We ran DFT-PBEsol on the (11-20) surface of Mo2O3 [R-3c] (9.3 Å film) and found that its computed band-gap energy is 0.0 eV. We ran MS-B86bl on MoPt2S5Te [Cm] and found that its computed band-gap energy is 0.4 eV. When the (010) surface of Cu2SiTe3 [Fdd2] (6.2 Å film) is calculated with DFT-HSE06, the computed band-gap energy is 0.0 eV. When Be<sub>2</sub>Cd<sub>3</sub>SSe<sub>4</sub> [Imm2] is calculated with DFT-r2SCAN, the computed band-gap energy is 1.8 eV. We ran HSE03 on a film, in (001) orientation, of CaRuO<sub>3</sub> (approx. thickness 8 Å, Se instead of the outermost O) and found that its computed band-gap energy is 0.0 eV. We ran DFT-PBEsol on the (11-20) facet of B<sub>5</sub>P<sub>2</sub>AsSb<sub>2</sub> [R3m] (3.4 Å thick film) and found that its computed band-gap energy is 1.2 eV. When the (001) surface of Sr2La2O5 [Cmce] (13.6 Å film) is calculated with vdW-DF-C09, the computed band-gap energy is 3.0 eV. When the (1 1 0) facet of Zr<sub>2</sub>MnRh [P4/mmm] (9.0 Å thick film) is calculated with HISS, the computed band-gap energy is 0.0 eV. In the lab, bulk IrSbAs (phase not stated) shows a band gap of 0.4 eV (ceramic, approximate thermal gap, sintered sample, data up to 800 K, resistivity versus temperature). When the (1 1 0) facet of IrSbAs [P2<sub>1</sub>/c] (8.5 Å thick film) is calculated with optB86b-vdW, the computed band-gap energy is 0.0 eV. When Nb<sub>12</sub>BiSb<sub>3</sub> [Fm-3] is calculated with MS2, the computed band-gap energy is 0.0 eV. When the (1 0 0) facet of ScCuB [Cmcm] (5.1 Å thick film) is calculated with DFT-HSE06, the computed band-gap energy is 0.0 eV. When the (0 1 0) facet of BaO<sub>6</sub>Cl<sub>2</sub> [Fdd2] (13.3 Å thick film) is calculated with SCAN+rVV10, the computed band-gap energy is 6.0 eV. We ran DFT-HSE06 on the (0 1 0) facet of LaTl<sub>5</sub>Te<sub>4</sub> [C2/m] (6.9 Å thick film) and found that its computed band-gap energy is 1.2 eV. We ran PBEsol+DMFT on the (1 0 1) facet of delta′-Ti<sub>2</sub>N (3.7 Å thick film) and found that its computed band-gap energy is 0.0 eV. We ran PBEsol+D3 on the (1 1 0) facet of NaAuC<sub>2</sub> [P4/mmm] (7.9 Å thick film) and found that its computed band-gap energy is 1.8 eV. We ran DFT-HSE06 on a (11-20) film of Rb4BeP2 (about 9 Å thick (on the ordered crystal's own axes), with Mg for the outermost Be) and found that its computed band-gap energy is 0.8 eV. We ran vdW-DF2 on the (11-20) facet of MgPb<sub>4</sub>S<sub>2</sub>Se<sub>3</sub> [R3m] (6.2 Å thick film) (remark: doubtful: the cells may differ in a second way, such as a distortion that only some of them made, so their differences needn't come from the stated change) and found that its computed band-gap energy is 0.6 eV. When a film, in (001) orientation, of Y<sub>2</sub>PtSi (around 7 Å in thickness, indices relative to the ordered structure's axes, outermost Y exchanged for Lu) is calculated with HSEsol+SOC, the computed band-gap energy is 0.0 eV. When the (001) surface of WPt12 [Im-3] (3.7 Å film) is calculated with DFT-PBEsol, the computed band-gap energy is 0.0 eV. We ran HISS on the (1 0 0) facet of Ba<sub>2</sub>InO<sub>3</sub>Cl [P4/nmm] (6.3 Å thick film) and found that its computed band-gap energy is 3.6 eV. When L21 DyAg2In is calculated with PBEsol+SOC, the computed band-gap energy is 0.0 eV. When the (1 0 0) facet of Ag<sub>2</sub>Zn<sub>2</sub>Sn [P4/mbm] (7.8 Å thick film) is calculated with vdW-DF3-opt1, the computed band-gap energy is 0.0 eV. We ran DFT (LDA) on BaAu<sub>2</sub>Sn<sub>2</sub> [P4/nmm] and found that its computed band-gap energy is 0.0 eV. When the (11-20) facet of NiCuF<sub>6</sub> [R-3] (9.7 Å thick film) is calculated with DFT-HSE06 (remark: doubtful: the run may have ended in a false, metastable or unconverged electronic or spin state), the computed band-gap energy is 2.1 eV. We ran DFT-HSE06 on the (0 1 0) facet of Ca<sub>3</sub>Pd<sub>2</sub>Sn<sub>3</sub> [C2/m] (4.6 Å thick film) and found that its computed band-gap energy is 0.0 eV. When the (11-20) facet of InSnI<sub>3</sub> [R-3] (8.0 Å thick film) is calculated with DFT-PBEsol, the computed band-gap energy is 1.6 eV. We ran DFT-r2SCAN on the (0 1 0) facet of W<sub>2</sub>Mo<sub>2</sub>Co [Cm] (9.4 Å thick film) and found that its computed band-gap energy is 0.0 eV. When the (0 0 1) facet of HfPd<sub>8</sub>Al<sub>2</sub> [Immm] (6.1 Å thick film) is calculated with DFT-r2SCAN, the computed band-gap energy is 0.0 eV. Measurements on bulk AuAl (phase not stated) find a band gap of 0 eV (metallic, no gap). When the (0 0 1) facet of AuAl [P4/nmm] (21.0 Å thick film) is calculated with DFT-r2SCAN, the computed band-gap energy is 0.0 eV. We ran vdW-DF3-opt2 on the (1 0 0) facet of Ca<sub>3</sub>HfZr<sub>2</sub>N<sub>6</sub> [C2/m] (21.1 Å thick film) and found that its computed band-gap energy is 0.4 eV. We ran DFT-r2SCAN on the (110) surface of Ca2Sn2AsP [P4mm] (5.9 Å film) and found that its computed band-gap energy is 0.0 eV. We ran HISS on SnZn<sub>2</sub>Sb<sub>2</sub> [I4cm] and found that its computed band-gap energy is 0.0 eV.